Simulation summary

When CdMgS2 in No. 160 is calculated with r²SCAN, the hole effective mass in the ab plane is 0.70 mₑ and the hole effective mass along the c axis is 5.7 mₑ.
When Cl5CsCuLa in No. 15 is calculated with r2SCAN+rVV10, the hole effective mass along the b axis is 13 mₑ, the mh* normal to the bc plane is 14 mₑ and the hole effective mass along the c axis is 48 mₑ.
We ran r2SCAN + SOC on AlLa3MgO8Sr in No. 38 and found that its valence-band spin splitting Δv is 19 meV and its spin splitting ΔCB is 0.00 meV.
We ran r²SCAN on AlGeLa4 in No. 216 and found that its density of electronic states at εF is 0.91 per eV per atom.
We ran HSE on CuGaSTe in No. 9 and found that its calculated direct band gap is 1.63 eV, its calculated E_gap with SO coupling is 1.55 eV and its calculated lowest direct energy gap with spin–orbit effects is 1.55 eV.
When AlRu2Sc2 in No. 71 is calculated with r²SCAN, the elastic constant C11 is 170 GPa, the elastic constant C12 is 143 GPa, the elastic constant C13 is 91.6 GPa, the elastic constant C22 is 250 GPa, the elastic constant C23 is 80.5 GPa and the elastic constant C33 is 176 GPa.
We ran r2SCAN+rVV10 on LiNaPRb in No. 160 and found that its energy separation between the two highest valence bands is 0.00 eV.
When Ag2FeSc8 in No. 12 is calculated with r²SCAN, the electric field gradient Vzz at Fe is -3.22 ×10²¹ V/m², the ηQ(Fe) is 0.32, the electric field gradient Vzz at Ag is -8.05 ×10²¹ V/m² and the ηQ(Ag) is 0.26.
When Ni6VW in No. 25 is calculated with r²SCAN, the elastic constant C44 is 99.4 GPa, the elastic constant C55 is 82.5 GPa and the elastic constant C66 is 61.0 GPa.
When ScZrPd6 in P4/mmm is calculated with r²SCAN, the plasma frequency ωp is 3.96 eV, the root-mean-square Fermi velocity is 6.92 ×10⁵ m/s, the bulk resistivity × electron mean free path is 23.3 ×10⁻¹⁶ Ω m², the smallest principal plasma frequency is 3.77 eV, the maximum Drude plasma frequency is 4.06 eV and the ρ0λ along the best axis is 21.9 ×10⁻¹⁶ Ω m².
We ran r²SCAN on Cs3O10PU2 in No. 15 and found that its heat of formation is -2.90 eV atom⁻¹.
When Cr2V2W in No. 63 is calculated with r²SCAN, the plasma frequency ωp is 5.75 eV, the root-mean-square Fermi velocity is 4.74 ×10⁵ m/s, the bulk resistivity × electron mean free path is 7.89 ×10⁻¹⁶ Ω m², the smallest principal plasma frequency is 4.63 eV, the maximum Drude plasma frequency is 6.40 eV and the ρ0λ along the best axis is 6.44 ×10⁻¹⁶ Ω m².